{"compound": "Ga2Se3", "space_group": "C2/m", "method": "DFT (r2SCAN)", "average distance from the Se site to the atoms in its nearest-neighbour shell [Å]": 2.537}
{"compound": "Mg-Pb compound Mg₂Pb", "space_group": "Fm3̄m, no. 225", "method": "PET-OMAD-S (machine-learned potential)", "remark": "without LO-TO splitting", "maximum zone-center phonon frequency (no LO-TO splitting) [cm⁻¹]": 199}